Crystal & Symmetry & Theory & net magnetic moment μ [μB per atom] \\
\hline
Sr2CaMgSn2 & P21/m & HSE & 0.0 \\